{"formula": "Sc2AgTl", "sg": "Fm-3m, cubic", "case": "(331) face", "xc": "r2SCAN+rVV10", "E_surf [J m⁻²]": 1.39}
{"formula": "calcium ferrite (CaFe2O4)", "xc": "r²SCAN", "E_f [eV/atom]": -2.15, "measured": "formation enthalpy -363.37 kcal/mol (298 K)"}
{"formula": "Sc7Al3", "sg": "Immm, orthorhombic", "xc": "r²SCAN", "plasma frequency anisotropy ω_p,mid/ω_p,max along the principal axes": 0.95, "flat-surface solar absorptance [%]": 46, "visible light transmittance of a film 10 nm thick [%]": 32, "Q_LSP (−ε′/ε″) at 800 nm": 0.119, "spectral reflectance at 800 nm [%]": 59, "reflectance difference between polarizations at 800 nm [points]": 3}
{"formula": "3R-ZnIn2S4", "xc": "AMSET without the carriers' screening of phonons (r2SCAN's bands fitted to HSE06's, with spin-orbit coupling)", "fraction of electron scattering due to polar phonons in the pure crystal at 600 K [%]": 93, "AMSET n-type PF_best/PF_worst at 600 K and the optimal doping for the best axis": 1.0, "maximum n-type power factor along the best axis at 600 K (AMSET) [μW/(cm K²)]": 3.1, "electrical conductivity σ calculated with AMSET for 10¹⁹ cm⁻³ electron doping at 600 K [S/cm]": 82, "AMSET carrier mobility at an n-type doping level of 10¹⁹ cm⁻³ and T = 600 K [cm²/(V s)]": 51}
{"formula": "orthorhombic Ba2SiO4", "xc": "r²SCAN", "E_f [eV/atom]": -3.26, "measured": "formation enthalpy -2272.3 kJ/mol (orthorhombic, 298 K)"}
{"formula": "Ca3Co4Ge4", "sg": "I-43m", "xc": "r²SCAN", "average volume per atom [Å³/atom]": 17.5}
{"formula": "FeAl3Si2", "sg": "I4cm, tetragonal", "xc": "r²SCAN", "crystal density [g/cm^3]": 3.74, "energy relative to competing phases [meV per atom]": 38, "cohesive energy [eV/atom]": 4.26, "electronic density of states at the Fermi level N(E_F) [per eV per atom]": 0.19}
{"formula": "Mg3Ag3Zn8", "sg": "Pm-3m, cubic", "case": "ISPIN = 1", "xc": "r²SCAN", "elastic shear modulus [GPa]": 26.8, "tensile modulus [GPa]": 69.7}
{"formula": "BiO(IO3)", "sg": "Pca21", "xc": "r2SCAN+D4", "crystal density [g/cm^3]": 7.47, "energy relative to competing phases [meV per atom]": -41}
{"formula": "Ag2CrO2", "sg": "P-3m1", "xc": "HSE", "magnetization M [Bohr magnetons per atom]": 0.56}
{"formula": "ordered Ge0.125Si0.875", "sg": "P-43m, cubic", "xc": "HSE06, on the structure from r2SCAN", "optical dielectric constant ε_∞ calculated with HSE06": 11.48}
{"formula": "BaTm2NiO5", "sg": "Immm, orthorhombic", "xc": "r2SCAN+U", "absolute ratio of negative- to positive-Grüneisen mode contributions to thermal expansion at 300 K, calculated with r²SCAN+U [%]": 0.00, "α_V/3 (r2SCAN+U, full QHA, 300 K) [ppm/K]": 12.2}